Computed values

formula; system; functional; energy relative to the unstrained cell [meV/atom]; uniaxial stress, positive in tension [GPa]
stannite-type Cu2ZnGeTe4; +1.5% uniaxial strain along [100]; PET-MAD-S 1.6 (machine-learned potential); 0.754; 0.601